Calculated properties

With DFT-PBEsol, we obtain for Ti3Zn (#139) a calculated band gap of 0.0 eV.
With DFT-HSE06, we obtain for CaPb2S3 (#139) a calculated band gap of 1.5 eV.
Calculations on LaLuAl2O6 (R32) with r2SCAN0 yield a calculated band gap of 7.8 eV.
Calculations on Ba6Zn2HgIn3 (Immm) (+2.25% shear strain between [010] and [100]) with DFT-HSE06 yield a calculated band gap of 0.0 eV.